r²SCAN ΔSCF on r²SCAN+rVV10 geometries predicts that a surface Zn atom (bonded to 3 O, and to O of the adsorbate; 1.4 Å below the adsorbate-free surface's top heavy atom; one of 2 alike) beside intact adsorbed Mo(CO)6 on (0001)-oriented wurtzite-phase ZnO, surface-hydroxylated to 5.6 bridging OH groups/nm² (coverage 0.92 per nm²) (remark: its lab check passed, but had no case like this; the slab has an unscreened polarization field; a bond of the surface opens) has a Zn 2p3/2 core-level shift from the substrate line (final-state part only) of 0.04 eV.